{"compound": "Ru", "space_group": "P63/mmc", "system": "interstitial O at the basal ⟨a⟩ edge dislocation, Burgers vector 1/3⟨11-20⟩, line along ⟨1-100⟩, glide plane (0001), one defect per 9.3 Å of line", "method": "DFT-PBEsol", "distance from O to its nearest atom (in the bulk) [Å]": 1.86, "Löwdin charge of O (in the bulk) [e]": -0.47}
{"compound": "hexagonal boron nitride", "system": "point defect Ir_B", "method": "G₀W₀@r2SCAN + r2SCAN+rVV10 relaxation energies", "remark": "spin-orbit coupling matters here, and is left out; a lower state may be missing; less sure for a partly filled d or f shell; an unsure finite-size correction; the host's gap may be too narrow; not converged with the cell's size; not checked against measurements", "transition level above valence band (-2/-3) [eV]": 5.62}
{"compound": "hexagonal tantalum mononitride", "space_group": "No. 187", "system": "point defect F_i, most stable position, F coordination: 3 Ta + 6 N, F precursor: HF, by-product: H2", "method": "r2SCAN+rVV10 on rescaled r2SCAN geometries", "remark": "not checked against measurements", "solution energy (without zero-point energy) [eV]": 3.63, "solution energy (with zero-point energy from r2SCAN) [eV]": 3.63}
{"compound": "single Ta atom on suspended single-layer 1T-PtS2 with one V_S in the top face", "method": "rev-vdW-DF2 on r2SCAN+rVV10 geometries", "remark": "the same calculation in r2SCAN+rVV10 missed its lab check; a lower state that displaces an atom of the sheet isn't counted; a site away from the opening is lower", "binding energy (at its deepest site, against the free atom, positive if bound) [eV]": 7.94}
{"compound": "3C-carborundum", "system": "point defect Ir_C, using elemental reference phases for the atomic chemical potentials", "method": "r2SCAN with HSE06 band edges", "remark": "not converged with the cell's size; not checked against measurements", "formation energy with Fermi level in mid gap [eV]": 3.26, "most stable charge with Fermi level in mid gap [e]": 1}
{"compound": "reaction Mo((CH3)3CN)* → Mo* + (CH3)3CN* on Si-terminated tetragonal MoSi2(112)", "method": "harmonic transition-state theory on r2SCAN+rVV10//rev-vdW-DF2", "remark": "the same calculation in rev-vdW-DF2 missed its lab check on barriers; a much lower path may exist", "log10 of the forward rate constant in s⁻¹ (200 °C)": -6.4, "log10 of the forward rate constant in s⁻¹ (300 °C)": -3.1, "log10 of the forward rate constant in s⁻¹ (400 °C)": -0.8, "log10 of the backward rate constant in s⁻¹ (300 °C, per site at unit coverages)": 0.5}
{"compound": "a-In–Ga–Zn–O with cation ratio In:Ga:Zn = 4:2:3", "system": "Zn atom (bonded to 4 O; 2.00 Å from the defect) at an O vacancy (charge +2; the missing O was bonded to 2 In, 1 Ga and 1 Zn; nearest metals Zn at 2.0 Å, In at 2.2 Å, Ga at 2.3 Å, In at 2.6 Å and Zn at 3.1 Å)", "method": "DFT (r2SCAN)", "remark": "not checked against measurements; a learned potential made the glass; without the cell's charged background, about 0.2 eV higher per unit of positive charge; with the core hole its sign may differ", "initial-state Zn 1s binding-energy shift (relative to its element's mean in the defect-free film) [eV]": -0.08, "initial-state Zn 1s binding-energy shift (relative to the same atom without the defect) [eV]": -0.45}
{"compound": "pristine cobalt (0001) substrate", "system": "C atom (in C7H10Pt; bonded to H, 2 C and Pt) of reacted Pt(MeCp)Me3 (split into C7H10Pt (on Co) and 2 × CH3 (on Co)), surface concentration Γ = 1.19 nm⁻²", "method": "PBEsol ΔSCF on r2SCAN+rVV10 geometries", "remark": "not checked against measurements; other products may be lower", "core-level C 1s binding-energy shift (relative to C bonded to H, 2 C and Pt in gaseous Pt(MeCp)Me3, 1.43, 1.43 and 2.33 Å from its heavy neighbours, after adding the adsorbate-free surface's work function) [eV]": -0.69}
{"compound": "a-InGaZnO4 cooled at a rate of 3 × 10¹² K/s", "system": "O atom (bonded to 1 In, 1 Ga and 1 Zn; to 1 In and 1 Ga without the defect; 3.05 Å from the defect) at an O vacancy (charge 0; the missing O was bonded to 2 In, 1 Ga and 1 Zn; nearest metals Ga at 1.5 Å, Zn at 1.8 Å, In at 2.0 Å, In at 2.5 Å and Zn at 3.3 Å)", "method": "LAK on r2SCAN geometries", "remark": "such values missed their lab check; a learned potential made the glass", "quadrupole coupling C_Q of ¹⁷O [MHz]": 3.25}
{"compound": "elemental silicon", "system": "point defect Hf_Si, neutral, Hf relaxed off-center, defect concentration 1 × 10²⁰ cm⁻³", "method": "r2SCAN + T-matrix and Boltzmann transport", "remark": "this method missed its lab check", "reduction of the lattice thermal conductivity at 300 K [%]": 75, "added thermal resistivity at 300 K [m K/kW]": 18}
{"compound": "a-GaZnO (Ga:Zn = 1:2)", "system": "O atom (bonded to 4 Zn at 1.93 to 2.13 Å), pristine structure from quench run 1", "method": "r2SCAN with semicore states", "remark": "such values missed their lab check; a learned potential made the glass", "quadrupole coupling C_Q of ¹⁷O [MHz]": -2.19}
{"compound": "low-cristobalite SiO2(101) carrying 4.9 single silanol (≡Si–OH) sites per nm²", "system": "etch step (*O)3SiF + CF2(g) → (*O)2SiF-CF2-*O (CF2 inserting into the Si-O back bond), simulation cell of 1.63 nm²", "method": "HSE06-D3(BJ)//r2SCAN+rVV10", "calculated gap of the thin slab with its surface states (before the step) [eV]": 7.75, "highest occupied level of the slab (before the step, relative to vacuum) [eV]": -9.15, "lowest unoccupied level of the slab (before the step, relative to vacuum) [eV]": -1.40, "calculated gap of the thin slab with its surface states (at the transition state) [eV]": 7.34, "calculated gap of the thin slab with its surface states (with the products adsorbed) [eV]": 7.57}
{"compound": "gas-phase dissociative electron attachment e⁻ + SiF3(NEt2) → SiF2(NEt2) + F⁻", "method": "r2SCAN-D4//ωB97X-D3(BJ)", "remark": "not checked against measurements", "thermochemical threshold energy at 0 K [eV]": 3.52}
{"compound": "clean (111) surface of copper", "system": "reaction HfCp(NMe2)3 → Hf(C5H5)(NMe2)2* + NMe2* (HfCp(NMe2)3 = (cyclopentadienyl)tris(dimethylamido)hafnium) at a full inhibitor layer of diethyl sulfide (bound by Et2S → C4H9S* + ½ H2; 2.7 per nm²), in-plane cell area 1.48 nm², pressure of the gas 10 Pa", "method": "transition-state theory on optB88-vdW//r2SCAN+rVV10", "remark": "not checked against measurements; the inhibitors move aside, over an unknown barrier; the product can fall back, so it assumes a further step that takes 1 s; with estimated vibrations", "log10 of the net rate per site in s⁻¹, ignoring competing reactions (150 °C)": -35.7, "log10 of the net rate per site in s⁻¹, ignoring competing reactions (250 °C)": -32.1, "log10 of the net rate per site in s⁻¹, ignoring competing reactions (350 °C)": -29.7}
{"compound": "cubic aluminium phosphide", "system": "point defect Ru_Al, using elemental reference phases for the atomic chemical potentials", "method": "hybrid DFT (HSE06)", "remark": "a hybrid suits this metal reservoir poorly; not checked against measurements", "formation energy with Fermi level in mid gap [eV]": 2.48, "most stable charge with Fermi level in mid gap [e]": 0.00, "formation energy with Fermi level at valence band top (charge +1) [eV]": 1.35, "formation energy with Fermi level at valence band top (charge 0) [eV]": 2.48, "formation energy with Fermi level at valence band top (charge -1) [eV]": 4.28}
{"compound": "wurtzite GaN with 12.5% Zn and 12.5% Hf on the cation sublattice", "system": "zero stress, one Ga36Zn6Hf6N48 special quasirandom structure (SQS), single-domain", "method": "hybrid DFT (HSE06)", "remark": "not checked against measurements", "piezoelectric constant e33 [C/m²]": 1.42, "piezoelectric constant e31 [C/m²]": -0.55, "piezoelectric constant e15 [C/m²]": -0.25, "piezoelectric constant e31,f of a clamped film [C/m²]": -1.09}
{"compound": "amorphous Al2O3 on amorphous InGaZnO4", "system": "O atom (bonded to 3 Al at 1.74 to 1.90 Å; 2.5 Å from the defect's centre; 5.1 Å into the amorphous Al2O3 from the interface) at an O vacancy (charge 0; 5.1 Å into the amorphous Al2O3 from the interface) in a stack", "method": "PBEsol ΔSCF on HSE06 geometries", "remark": "atoms' shifts narrowly missed their lab check; one small model of the interface", "core-level O 1s binding-energy shift (relative to the same atom without the defect) [eV]": 0.08, "initial-state part of the O 1s shift (relative to the same atom without the defect) [eV]": 0.39, "final-state (screening) part of the O 1s shift (relative to the same atom without the defect) [eV]": -0.31}
{"compound": "zinc-blende GeSi", "system": "point defect Ag_i", "method": "r2SCAN with HSE06 band edges + a hydrogenic model with r2SCAN's band mass", "remark": "a lower state may be missing; less sure for a partly filled d or f shell", "transition level above valence band (+1/0) [eV]": 1.07, "transition level below conduction band (+1/0) [eV]": 0.02}
{"compound": "gaseous Ca(O2CH)", "system": "name: (formato)calcium", "method": "ωB97X-D3(BJ)", "Ca-O distance (center to ligand) [Å]": 2.285, "O-Ca-O angle [degrees]": 58}
{"compound": "the reaction SiI3* → SiI2* + I* on Co/Si-terminated CoSi(100) precovered with 7.7 O per nm²", "system": "1.17 nm² cell", "method": "harmonic transition-state theory on rev-vdW-DF2", "remark": "this method missed its lab check on clean surfaces' barriers; the surface itself rearranges; the layer rearranges into a lower form than its reference; the layer rearranges into a higher form than its reference, and a lower one may exist; the layer has a lower arrangement that the search missed; the saddle has no imaginary mode on a rigid slab; may be too fast, as any rise to the separated fragments isn't counted", "log10 of the backward rate constant in s⁻¹ (300 °C, per site at unit coverages)": 5.2}
{"compound": "gaseous WOI", "method": "ωB97M-V//PBE0-D3(BJ)", "ground-state spin multiplicity": 4}
{"compound": "the first transition state in the aqueous oxidation of the Ge-Ge bond of GeF3-GeH3 (a cluster model of germanium) by peracetic acid", "system": "3 further explicit waters, etchant at 1 mol/L, multistep oxidation; at this point: Ge-O forms, Ge-Ge breaks and H transfer", "method": "ωB97M-V/SMD//B3LYP-D4", "Ge-Ge Wiberg bond order (bond to the leaving group)": 0.87, "intrinsic atomic orbital charge on the central Ge [e]": 1.48, "intrinsic atomic orbital charge on the leaving Ge [e]": 0.37}
{"compound": "hexagonal ZrNiGa", "space_group": "No. 189", "method": "DFT-PBEsol", "remark": "not checked against measurements; the lattice has imaginary phonons at 295 K in one or more functionals", "Fermi surface area summed over both spins [Å⁻²]": 12.6, "mean Fermi velocity [×10⁵ m/s]": 3.77, "density of states at the Fermi level [states/(eV atom)]": 0.326}
{"compound": "β-trisilicon tetranitride", "system": "point defect Y_Si, using elemental reference phases for the atomic chemical potentials", "method": "hybrid DFT (HSE06)", "remark": "a hybrid suits this metal reservoir poorly; not checked against measurements", "formation energy with Fermi level in mid gap [eV]": 1.63, "most stable charge with Fermi level in mid gap [e]": -1, "formation energy with Fermi level at valence band top (charge 0) [eV]": 3.75, "formation energy with Fermi level at valence band top (charge -1) [eV]": 4.52}
{"compound": "amorphous Si36O75H6 cell representing SiO2 with one OH per six silicon atoms", "system": "one Ne atom", "method": "PBE0-D3(BJ) on r2SCAN+rVV10 geometries", "remark": "not checked against measurements; the glass is a bond-switching model", "solution energy at the lowest site (from the free gas, negative if bound, median over 5 cells) [eV]": -0.09}
{"compound": "cubic CaPb3", "space_group": "No. 221", "system": "at the r2SCAN equilibrium geometry", "method": "DFT (r2SCAN)", "remark": "the lattice has imaginary phonons at 295 K in one or more functionals", "ballistic conductance per area (across the (001) plane) [×10¹⁵ S/m²]": 0.301, "ballistic conductance per area (across the (110) plane) [×10¹⁵ S/m²]": 0.324, "ballistic conductance per area (across the (111) plane) [×10¹⁵ S/m²]": 0.328}
{"compound": "gaseous Zr(OMe)2", "system": "name: dimethoxozirconium", "method": "binary-encounter-Bethe (BEB) theory on Hartree-Fock orbitals with an ωB97M-V threshold", "remark": "not checked against measurements; Hartree-Fock's electronic state may differ from DFT's; a ground state's spin is unsure; spin-contaminated", "peak total electron-impact ionization cross section [Å²]": 14.2, "electron energy at the peak of the ionization cross section [eV]": 72}
{"compound": "the aqueous reaction H2O2 + Si(OH)(GeH3)3 → H2O + Si(OH)(GeH3)2(OGeH3)", "system": "undissociated molecules at 1 mol/L in pure water, no explicit solvent", "method": "DLPNO-CCSD(T)/CBS//B3LYP-D4 plus ωB97M-V/SMD solvation", "remark": "checked against only a few measurements", "Gibbs energy of reaction at 25 °C [kJ/mol]": -451.6}
{"compound": "gas-phase dissociation InMe(iPr)⁺ → In(iPr) + CH3⁺", "method": "ωB97M-V//ωB97X-D3(BJ)", "remark": "not checked against measurements", "dissociation energy at 0 K [eV]": 5.22}
{"compound": "(11-20)-cut slab of B4 (wurtzite, P63mc) AlN with 12 cationic layers and vacuum on both sides", "system": "without adsorbed species", "method": "one-shot HSE06 on r2SCAN+rVV10 orbitals and geometries", "remark": "not checked against measurements; the k-mesh can miss a band edge", "electron affinity (from the bulk band edge, mean of both faces) [eV]": 1.19}
{"compound": "clean (110) surface of molybdenum", "system": "reaction [C6H17N2Si]* + Mo(PhEt)2 → [C6H17N2Si]Mo(PhEt)* + PhEt (Mo(PhEt)2 = bis(ethylbenzene)molybdenum) at a full inhibitor layer of bis(dimethylamino)dimethylsilane (bound by SiMe2(NMe2)2 → SiC6H17N2* + ½ H2; 2.0 per nm²), A = 1.54 nm² per cell", "method": "r2SCAN+rVV10", "remark": "not checked against measurements; a structure isn't fully relaxed; an unconfirmed saddle", "transition-state energy (relative to the separated reactants) [eV]": 1.66}
{"compound": "gas-phase reaction HfCpCl3 + Si(OH)2(OSiH3)2 → Hf(OSi(OH)(OSiH3)2)CpCl2 + HCl", "system": "second reactant: a molecular model of a geminal silanol; surface modeled: silica", "method": "ωB97X-D3(BJ)", "H-Cl distance (new bond in the second product) [Å]": 1.28, "H-Cl Mayer bond order (new bond in the second product)": 0.99}